Calculated properties

Calculations on the (010) surface of Ni2Cu3Al5 [Cm] (4.0 Å film) with DFT (PBEsol) yield a density of states within about 0.2 eV of the Fermi energy of 0.499 states/eV per atom.

With DFT (PBEsol), we obtain for ordered LiGa₀.₅Al₀.₅O₂ [C222₁] a VRH shear modulus G of 44.31 GPa and a Hill-averaged Young's modulus of 114.6 GPa.

With DFT (PBEsol), we obtain for the (100) face of polar orthorhombic ZrO₂ (d_slab = 13.3 Å) an electron affinity of 3.65 eV. Measurements on ZrO2 (phase not stated) find an electron affinity of 2.07 eV.

Calculations on the (101̄0) face of sederholmite (NiSe) (d_slab = 15.8 Å) with DFT (PBEsol) yield a surface energy of 0.65 J/m2.

Calculations on the (100) face of AlBP₂ [C2/m] (d_slab = 17.6 Å) with DFT-LDA yield a calculated bandgap energy of 0.00 eV.

Calculations on a neutral zirconium vacancy (site 2 of 2) in Zr₂Hf₂N₃ [R3m] (28-atom simulation cell) with DFT (PBEsol) yield an average outward displacement of the defect's nearest neighbors of 0.103 angstrom and a maximum host-atom displacement of 0.128 angstrom.

Calculations on the (100) surface of TiNbSi4 [Pmma] (3.6 Å film) with DFT-LDA yield a density of states within about 0.2 eV of the Fermi energy of 0.719 states/eV per atom.

Calculations on Hf₆S₆Te₅Se [P31m] with DFT-LDA (remark: doubtful: it includes the strain energy of another functional's geometry) yield an E_mix (ref. HfSSe and HfSTe, both P3̄m1) of 2.255 meV atom⁻¹.